Crystal & System & Theory & Remark & Result \\
\hline
amorphous Al₂O₃ on an amorphous InGaZnO₄ substrate & O vacancy with added S (charge +2; 1.6 Å into the amorphous InGaZnO4 from the interface; nearest its centre are S at 0.0 Å, O at 1.7 Å and Ga at 2.3 Å) in a stack & PBEsol on HSE06 geometries & atoms' shifts narrowly missed their lab check; one small model of the interface & initial-state In 3d binding-energy shift caused by the defect (one atom 3.1 Å from the defect's centre) 0.45 eV; initial-state O 1s binding-energy shift caused by the defect (one atom 3.1 Å from the defect's centre, the 3rd highest in value of 3 sorts there) 0.34 eV; initial-state O 1s binding-energy shift caused by the defect (one atom 3.1 Å from the defect's centre, the 2nd highest in value of 3 sorts there) 0.55 eV; initial-state O 1s binding-energy shift caused by the defect (one atom 3.1 Å from the defect's centre, the highest in value of 3 sorts there) 0.78 eV; initial-state Al 2p binding-energy shift caused by the defect (one atom 3.1 Å from the defect's centre) 1.13 eV; initial-state O 1s binding-energy shift caused by the defect (one atom 3.2 Å from the defect's centre, the lower in value of 2 sorts there) 0.42 eV \\
amorphous HfO₂ on an amorphous InGa₃Zn₂O₈ substrate & Ga vacancy with added 2 H (charge +2; spin moment 1 μB; 2.3 Å into the amorphous InGa3Zn2O8 from the interface; nearest its centre are In at 1.5 Å, O at 1.7 Å and O at 1.9 Å) in a stack & PBEsol on HSE06 geometries & atoms' shifts narrowly missed their lab check; one small model of the interface; includes a wider rearrangement of the stack; an unsure alignment; atoms move off their sites; the passivant doesn't stay bonded at the defect & initial-state In 3d binding-energy shift caused by the defect (one atom 1.5 Å from the defect's centre) 0.14 eV; initial-state O 1s binding-energy shift caused by the defect (one atom 1.7 Å from the defect's centre) 0.43 eV; initial-state O 1s binding-energy shift caused by the defect (one atom 1.9 Å from the defect's centre) -0.45 eV; initial-state Hf 4f binding-energy shift caused by the defect (one atom 2.7 Å from the defect's centre) 0.21 eV; initial-state O 1s binding-energy shift caused by the defect (one atom 2.7 Å from the defect's centre) 1.46 eV; initial-state O 1s binding-energy shift caused by the defect (one atom 2.9 Å from the defect's centre, the lower in value of 2 sorts there) -0.48 eV \\
amorphous Al₂O₃ on an amorphous In₃GaZn₂O₈ substrate & O vacancy with added N (charge +4; spin moment 1 μB; 6.9 Å into the amorphous In3GaZn2O8 from the interface; nearest its centre are N at 0.0 Å, O at 1.3 Å and O at 1.4 Å) in a stack & PBEsol on HSE06 geometries & atoms' shifts narrowly missed their lab check; one small model of the interface; includes a wider rearrangement of the stack; an unsure alignment; atoms move off their sites & initial-state In 3d binding-energy shift caused by the defect (one atom 3.4 Å from the defect's centre) 0.44 eV; initial-state O 1s binding-energy shift caused by the defect (one atom 3.5 Å from the defect's centre) 0.90 eV; initial-state O 1s binding-energy shift caused by the defect (one atom 3.7 Å from the defect's centre) 0.57 eV; initial-state In 3d binding-energy shift caused by the defect (one atom 3.8 Å from the defect's centre) 0.28 eV \\